Simulation summary

According to r²SCAN+rVV10, a slab of hexagonal wurtzite AlN(0001) in contact on both sides with the (0001) surface of short-circuited ruthenium electrodes (8 cation planes thick, hcp Ru strained to fit the film, abrupt single-domain model, with 1 N added for each outermost cation at its top interface, polarized toward the top interface, planes counted from the interface that the polarization points away from) (remark: not checked against measurements) has a mean cation Bader charge in cation plane 7 of 2.40 e and a mean cation Bader charge in cation plane 8 of 2.40 e.

At the r²SCAN+rVV10 level, the ligand transfer O* + PCl3 → O-PCl2* + Cl*, which hands Cl to a top Mg atom (originally bonded to 5 O) on bare MgO(100) surface (1.41 nm² supercell) (remark: the saddle covers only a later part of the step; the saddle may be that of another motion) shows a Cl-Mg distance at the transition state (a bond that the reaction forms) of 2.35 Å, a P-O distance at the transition state (a bond that the reaction forms) of 1.60 Å, a P-Cl distance at the transition state (a bond that the reaction breaks) of 4.99 Å and a lower bound on the transition state's imaginary frequency of 37 cm-1.

According to r²SCAN+rVV10, the etch step (*O)SiF3 + CF3(g) → *O• + SiF3(CF3)(g) (CF3• breaking the last Si-O back bond, from the Si side; once the site has reacted with 1 HF) on F-covered amorphous SiO2 (4.1 F atoms/nm²) (site with one Si atom initially bonded to three F (1.56, 1.56, 1.57 Å) and one O (1.60 Å), 1.45 nm² surface cell) (remark: this method missed its lab check on barriers; one patch of a glass that a learned potential made; one site of one small amorphous model; semilocal DFT tends to lower or remove radicals' barriers; the surface is metastable, as it has a lower form) has an activation barrier (from the adsorbed state) of 2.86 eV, a transition-state energy (relative to the separated reactants) of 2.48 eV, a reverse barrier (from the adsorbed products) of 0.16 eV and an overall barrier (largest rise from any state to a later one, desorption included) of 3.05 eV.

According to RPBE-D3//r²SCAN+rVV10, B2H6 on OH/H-terminated Ge(100)-(2×1), one of each per dimer, with the OH groups all on one side of the dimer row (adsorbed without dissociation, 0.78/nm²) (remark: not checked against measurements) has an adsorption energy (negative if bound) of -0.29 eV.

At the HSE06 on r²SCAN geometries level, a Ga atom (with a share of the trapped electrons; neighbours O at 1.89, 1.90 and 1.92 Å; nearest metal In at 2.66 Å; 1.52 Å from the defect) at an O vacancy (charge 0; the missing O was bonded to 1 In and 2 Ga; nearest metals Ga at 1.5 Å, In at 1.8 Å, Ga at 2.3 Å, Ga at 3.2 Å and Ga at 3.4 Å) in amorphous In-Ga oxide (In:Ga = 1:5) (remark: such values missed their lab check; a learned potential made the glass) shows a quadrupole coupling C_Q of ⁷¹Ga of 22.5 MHz and a field-gradient asymmetry η of 0.75.

According to PBEsol on r²SCAN+rVV10 geometries, (Nd + Ta)-doped rutile TiO2 (16-f.u. cell, Ti sites substituted with 1 Nd and 1 Ta) (lowest-energy configuration found, relaxed to zero stress, space group Cm, parent rutile axes with a ≤ b) (remark: not checked against measurements; the rutile cell is partly reconstructed; the rutile cell can't hold a distortion that may lower it) has a mean Born effective charge of Ti along a of 6.07 e, a mean Born effective charge of Ti along b of 6.07 e, a mean Born effective charge of Ti along c of 7.16 e, a mean Born effective charge of Nd along a of 4.32 e, a mean Born effective charge of Nd along b of 4.32 e and a mean Born effective charge of Nd along c of 4.99 e.

At the PBE0-D3(BJ) on r²SCAN+rVV10 geometries level, one Ar atom in amorphous MgAl2O4 (at one cell's bottleneck, in a ring of 4 Al, 1 Mg and 5 O atoms, centred 1.12 Å from the nearest atom of the undisturbed glass, closest contact Ar to Al 2.24 Å) (remark: not checked against measurements; a learned potential made the glass; bonds of the glass change; a lower path may be missing) shows a barrier to permeation (highest point of the easiest path through the glass, relative to the free gas) of 4.11 eV and a barrier to diffusion (highest point of the easiest path through the glass, relative to the lowest site) of 3.36 eV.

At the r²SCAN on HSE06 geometries level, the H interstitial adjacent to a substitutional Al impurity at the Zr site in monoclinic O2Zr (space group P2_1/c) (charge -1, spin 1/2, about C1 symmetry, nucleus: Zr with 7 O at 2.08 to 2.41 Å, with the most spin) (remark: hardly checked against measurements for such a metal; this charge is never the stable one; the orbital term is left out, and may be large; the isotropic part lacks core polarization; in a test radical the isotropic part was over 25% off the all-electron value) shows an axial ⁹¹Zr hyperfine coupling b (A∥ = a + 2b) of -8.12 MHz.

At the r²SCAN on HSE06 geometries level, a substitutional N impurity at the O site adjacent to a substitutional Al impurity at the Sn site in rutile O2Sn (charge -1, spin 1/2, about C2v symmetry, nucleus: Sn with 5 O at 2.07 to 2.09 Å and 1 N at 2.11 Å, 2.11 Å from the atom with the most spin, mean of 2 alike) (remark: the isotropic part lacks core polarization) shows an isotropic ¹¹⁹Sn hyperfine coupling a of 512 MHz and an axial ¹¹⁹Sn hyperfine coupling b (A∥ = a + 2b) of 12.1 MHz.

At the dielectric-dependent range-separated hybrid r²SCAN level, Zr on Mo's site beside an adatom of H in free-standing monolayer 2H-MoSe2 (remark: a charge is only barely stable) shows a most stable charge with Fermi level in mid gap of -1 e, a highest stable charge of 1 e and a lowest stable charge of -1 e.

At the HSE06 level, a substitutional Te dopant adjacent to a substitutional Au dopant in Si (charge 0, spin 1/2, about Cs symmetry, nucleus: Au with 3 Si at 2.35 to 2.38 Å and 1 Te at 2.75 Å, part of the defect and with the most spin) shows a net spin on the atom (in its Voronoi cell) of 0.194 electrons, a net s spin on the atom (in its PAW sphere) of -0.004 electrons, a net p spin on the atom (in its PAW sphere) of 0.088 electrons and a net d spin on the atom (in its PAW sphere) of 0.043 electrons.

According to RPBE//rev-vdW-DF2, NO/Si-terminated CoSi2(111) with an N precoverage of 5.4 nm⁻² (supercell area of 1.12 nm²) (remark: the same calculation in rev-vdW-DF2 missed its lab check on clean surfaces; the surface itself rearranges; the layer rearranges into a higher form than its reference, and a lower one may exist; the layer has a lower arrangement that the search missed; may include a further rebuilding of the surface; the layer is metastable) has an adsorption energy (negative if bound) of -1.59 eV.